Calculated properties

Task: estimate the MACE-MPA-0+D3(BJ) (machine-learned potential) result for Ca2Si3GeO10 [P-1].
Answer: bulk modulus B0 159 GPa

Q: What does r2SCAN+SOC give for InPtRhSc [I-4m2]?
A: The mean atomic volume is 16.8 Å³/atom.

Q: What does HSE06 give for Ta4NbHf3Ge4 [Amm2]?
A: The near-Fermi-level density of states (DOS, window half-width ≈ 0.4 eV) is 0.268 states/eV per atom.

Task: estimate the PBEsol result for AuGeAs2 [C2/m] (-0.75% biaxial strain in the (010) plane).
Answer: lowest Γ-point phonon frequency excluding acoustic modes (imaginary reported as negative) 54.98 1/cm